According to transition-state theory on ωB97M-V//r²SCAN+rVV10, (2,4-dimethylpentadienyl)(ethylcyclopentadienyl)ruthenium adsorbed on a full inhibitor layer of butylphosphonic acid (bound by BuPO3H2 + OH* → PC4H10O3* + H2O; 3.4 per nm²), less one molecule per cell, on amorphous SiO2 film surface with an areal OH density of 4.1/nm² (1.45 nm² cell, gas at 10 Pa) (remark: not checked against measurements; one patch of a glass that a learned potential made; the slab has a lower form; with estimated vibrations) has a log10 of the equilibrium fractional coverage by the intact molecule, ignoring reactions (250 °C) of -5.6.

At the PBE0-D3(BJ)//ωB97X-D3(BJ) level, the reactant complex (RC) of the protolysis MoCl5(g) + H2O2(g) → Mo(OOH)Cl4(g) + HCl(g) (doublet) (remark: not checked against measurements) shows an enthalpy at 298 K relative to the separated reactants of -51.2 kJ/mol.

According to r²SCAN-D4//ωB97X-D3(BJ), gaseous In(C5Me5)Me2 (name: dimethyl(pentamethylcyclopentadienyl)indium) (remark: not checked against measurements) has a vertical ionization energy of 6.80 eV, an adiabatic ionization energy of 6.35 eV, an adiabatic electron affinity (the anion is rearranged) of 0.63 eV and an anion vertical detachment energy (the anion is rearranged) of 1.37 eV.

At the r²SCAN+rVV10 level, one NO molecule in hydrogenated amorphous silicon carbonitride (SiCN:H) with 21% H (modelled as Si46N32C26H28) (at one cell's bottleneck, in a ring of 9 Si, 4 C and 5 N atoms, centred 1.43 Å from the nearest atom of the undisturbed glass, closest contact N to H 1.84 Å, at the transition state) (remark: the glass is a bond-switching model; the search can miss sites where the gas takes an electron or reacts; for the intact gas, which may also react with the glass) shows a Bader charge of the molecule of -0.12 e, a share of the free molecule's spin that stays on it of 0.92, a bond length in the molecule of 1.165 Å, a largest displacement of an atom of the glass of 0.91 Å and a strain energy of the glass of 0.83 eV.

At the r2SCAN level, an O atom (bonded to 2 In and 1 Zn; to 2 In and 2 Zn without the defect; 3.51 Å from the defect) at interstitial H (charge -1; as a hydroxyl; nearest metals In at 2.6 Å, In at 2.7 Å, In at 2.7 Å, Zn at 2.8 Å and Ga at 2.9 Å) in a-InGaZnO (In:Ga:Zn = 5:1:6) (remark: such values missed their lab check; a learned potential made the glass; metals trap two of the electrons, and in HSE06 such forms are almost never as stable as charge +1; includes a lasting rearrangement of the glass) shows a quadrupole coupling C_Q of ¹⁷O of 3.96 MHz and a field-gradient asymmetry η of 0.53.

At the r²SCAN ΔSCF level, a Zn atom (neighbours O at 1.93, 1.99 and 2.04 Å; H at 1.76 Å; nearest metal Zn at 3.02 Å; 1.76 Å from the defect) at an O vacancy holding two H (charge +2; as one H on metal and a hydroxyl; the missing O was bonded to 1 In, 1 Ga and 1 Zn; nearest metals Zn at 1.9 Å, In at 2.1 Å, Ga at 2.7 Å, Zn at 3.4 Å and Zn at 3.4 Å) in low-density a-InGaZnO4 model with ρ = 5.53 g·cm⁻³ (remark: not checked against measurements; a learned potential made the glass; without the cell's charged background, about 0.2 eV higher per unit of positive charge) shows a core-level Zn 2p binding-energy shift (relative to its element's mean in the defect-free film) of 0.62 eV.

According to r²SCAN+rVV10 on r²SCAN geometries, Al interstitial in a-MgSiO3 (charge 0, mean over cells' lowest sites) (remark: not checked against measurements; a learned potential made the glass; charge or spin leaves the guest in some cells; the glass settled further in some cells) has a solution energy (against bulk Al) of 0.67 eV and a solution energy (against a free Al atom) of -3.07 eV.

According to r²SCAN molecular dynamics, one impact of a neutral 14.3 eV Xe atom on bare Pt(111) (incident at 45° from the normal, on a line that passes 1.61 Å from Pt at the top and 0.84 Å from Pt at the top, slab at 0 K) (remark: one trajectory, not a mean) has a kinetic energy of the atoms that stay (at the run's end, after 341 fs) of 2.21 eV, a gain in potential energy (at the run's end, after 341 fs) of 1.74 eV and an energy carried off by the damping that stands for the surrounding solid (at the run's end, after 341 fs) of 0.74 eV.

According to HSE06 on r²SCAN geometries, an O atom (neighbours Zn at 1.94 Å (which has 4 O), Zn at 2.00 Å (5 O), Zn at 2.01 Å (5 O), In at 2.13 Å (5 O); 3.88 Å from the defect) at interstitial H (charge -1; as H on metal; nearest metals In at 1.7 Å, In at 2.1 Å, Zn at 2.9 Å, Ga at 3.0 Å and In at 3.1 Å) in a-InGaZnO (In:Ga:Zn = 4:2:3) (remark: such values missed their lab check; a learned potential made the glass; usually not the lowest form at this charge) has a quadrupole coupling C_Q of ¹⁷O of -1.99 MHz and a field-gradient asymmetry η of 0.80.

At the r²SCAN + spin-orbit coupling level, L12 TiPd3 in Pm-3m (r2SCAN structure) shows a ballistic conductance per area (across the (001) plane) of 0.232 ×10¹⁵ S/m², a ballistic conductance per area (across the (110) plane) of 0.237 ×10¹⁵ S/m² and a ballistic conductance per area (across the (111) plane) of 0.236 ×10¹⁵ S/m².

According to PBEsol on rescaled r²SCAN geometries, a free-standing 0.86 nm diameter [111] nanowire of W in Im-3m (10 atoms per repeat) has a density of states at the Fermi level of 1.02 states/(eV atom).

At the rev-vdW-DF2 with HSE06 band edges level, an As dopant on a C site (As_{C}) in tetraboron carbide (B4C) in Cm (on the 2a site with 6 B neighbours at a mean 1.74 Å, with the pure elements as reservoirs) (remark: not converged with the cell's size; not checked against measurements) shows a formation energy with Fermi level in mid gap of 3.23 eV and a most stable charge with Fermi level in mid gap of 1 e.